DFT results

crystal & space group & theory & lightness (L*) & CIELAB a* & CIE 1976 b* coordinate & CIELAB chroma C* \\
\hline
Nb3V2W4 & P-3m1 & r²SCAN & 81 & 1 & 1 & 1 \\